Calculated properties

[LAK on r2SCAN geometries] amorphous In-Zn oxide (In:Zn = 5:1), O atom (bonded to 3 In and 1 Zn; 2.47 Å from the defect) at an O vacancy holding one H (charge -1; as H on metal; the missing O was bonded to 3 In; nearest metals In at 1.7 Å, In at 1.9 Å, In at 2.3 Å, Zn at 3.0 Å and In at 3.8 Å) (remark: such values missed their lab check; a learned potential made the glass; it may ionize in a larger cell; metals trap two of the electrons, and in HSE06 such forms are almost never as stable as charge +1): NQCC C_Q for ¹⁷O = 2.00 MHz
[r2SCAN with semicore states] a-InGaO (In:Ga = 1:5), O atom (bonded to 3 Ga at 1.82 to 2.08 Å), non-defective cell, melt-quench realization 6 (remark: such values missed their lab check; a learned potential made the glass): NQCC C_Q for ¹⁷O = 6.41 MHz